DFT results

At the r2SCAN+D3(BJ)-ATM level, Si incorporated on the As sublattice (site 2 of 2) in Ba₂GeAs₂ (space group P2₁/c) (1 in 16) shows a net spin moment of the cell of 1 μB and a largest spin moment on one atom of 0.151 μB.

According to PBEsol, InVF₃ (space group C2/m) has a largest spin moment on one atom of 1.889 μB.

At the r²SCAN level, AuTa₄SiC₂(11-20) surface (space group P-6m2) (6.3 Å film) shows a density of states within about 0.2 eV of the Fermi level of 0.454 states/eV per atom.

At the r2SCAN+rVV10 level, Sc incorporated on the Mo sublattice in a sheet of MoWS₄ (1 in 6) shows a work function of 5.9 eV.

At the r2SCAN+D3(BJ) level, In₂Cu₂SeS₃ (space group C2) shows a mean electron effective mass of 0.07 m_e.

At the HISS level, a film with its surfaces parallel to the (100) planes of TiHf₂Mg₃N₆ (about 13 Å thick (on the ordered crystal's own axes)) shows an electron affinity of 2.3 eV.

According to r²SCAN, Cu₃Ni₂Pt (space group Pm) has a volume of 12 Å³/atom.

At the N12 level, HfZrO₄ (space group I4₁/a) shows a calculated band gap of 4.4 eV.

According to optB88-vdW, a neutral Se-on-Te antisite defect (next to 3 W) in MoWSe₂Te₂ (space group Pmm2) (24-atom cell, from the pure elements) has a formation energy of -0.8 eV.

At the optB86b-vdW level, W incorporated on the Ti sublattice in TiZrSe₄ (space group P2/m) (1 in 4) (remark: doubtful: it includes the strain energy of another functional's geometry) shows a substitution energy of 3.0 eV.

At the HLE17 level, SnNiF₆ (space group R-3) shows a largest spin moment on one atom of 1.750 μB.

According to HSE06, Al₃Cu₇(110) surface (space group C2/m) (3.6 Å film) has a calculated band gap of 0.0 eV.

At the r²SCAN level, half-Heusler SnAuTm shows a calculated band gap of 0.0 eV.

At the PBEsol level, Cu incorporated on the Fe sublattice in Heusler GaCo₂Fe (1 in 8) shows a substitution energy of 0.9 eV.

According to r²SCAN, Sc3Ru2IrAl3 (space group P-62m) has a density of states within about 0.4 eV of the Fermi level of 0.630 states/eV per atom.

At the PET-OMat-S (machine-learned potential) level, PdRb₂Cl₃I (space group Amm2) shows a lowest optical phonon at the zone centre (negative if imaginary) of 37.04 cm⁻¹.

At the HSE06 level, a neutral Cd vacancy in Bi₂SnCd (space group I-42d) (32-atom cell, from the pure elements) (remark: doubtful: it includes the strain energy of another functional's geometry) shows a formation energy of 1.2 eV.

At the r2SCAN+D3(BJ) level, Al₉Ga₁₅Se₁₂P₂S₁₀ (space group Cm) (far pair) shows a shortest distance between the two P atoms of 7.894 Å.

At the vdW-DF2 level, GaZnBa(010) surface (space group Pnma) (7.3 Å film) shows a density of states within about 0.2 eV of the Fermi level of 0.829 states/eV per atom.

At the MS-PBEl level, the (010) surface of InAl2NAs2 (space group Cm) (5.6 Å film) shows an electron affinity of 4.2 eV.

At the PBEsol level, GaPd₈Te₂ (space group P-1) (remark: doubtful: it relaxed to a cell whose proportions differ from the given one's by over 8%) shows a lowest optical phonon at the zone centre (negative if imaginary) of 31.18 cm⁻¹.

At the r²SCAN level, Sb incorporated on the Fe sublattice in L21 AlFeCo₂ (1 in 8) (remark: doubtful) shows a density of states within about 0.4 eV of the Fermi level of 0.318 states/eV per atom and a spin polarisation near the Fermi level of 20.25 %.

According to HSEsol, MoW₄Nb₃(110) surface (space group P4mm) (9.0 Å film) has a work function of 4.8 eV.

At the mBEEF level, a neutral Ca vacancy in Pd₃RhCa₂Ge₄ (space group P-4m2) (40-atom cell) shows a density of states within about 0.4 eV of the Fermi level of 0.429 states/eV per atom.

According to MS-B86bl, CdSn4Te5 (space group I4/mmm) has a density of states within about 0.4 eV of the Fermi level of 0.150 states/eV per atom.

According to HSE06, a neutral Al-on-Ti antisite defect in Al₃Pd₄Ti (space group R-3m) (32-atom cell) has a density of states within about 0.4 eV of the Fermi level of 0.346 states/eV per atom.

At the HSE06 level, a neutral S vacancy in CoTi₃S₆ (space group R-3) (30-atom cell) shows a density of states within about 0.4 eV of the Fermi level of 0.442 states/eV per atom.

At the PBEsol level, CrMn₂GeN (space group I4/mcm) (remark: doubtful) shows a volume of 11 Å³/atom.

At the PBEsol level, K substituting for La in La2AuZnSi2 (space group P-6m2) (1 in 8) shows a substitution energy of 2.3 eV.

At the PBEsol level, a neutral W-on-Ti antisite (12-fold site) in Ti4WIn3 (space group P4/mmm) (32-atom cell) shows a density of states within about 0.4 eV of the Fermi level of 0.793 states/eV per atom.

According to PBEsol, Br incorporated on the Cl sublattice in SnCs₂Cl₂At₂ (space group I4/mmm) (1 in 10) has a calculated widest gap near the Fermi level of 1.277 eV and a calculated gap between filled and empty levels of 1.277 eV.

According to HISS+SOC, BaPt₂GeBi(010) surface (space group P2₁/m) (4.7 Å film) has a density of states within about 0.2 eV of the Fermi level of 0.429 states/eV per atom.